Simulation summary

DFT (PBEsol) gives monoclinic Ta2SrSO5 [#8] (remark: doubtful: the cell and its end members may not have kept one structure) an excess enthalpy over a mechanical mixture of P-31m SrTa2O6 and P-31m SrTa2S6 of 7.599 meV per atom.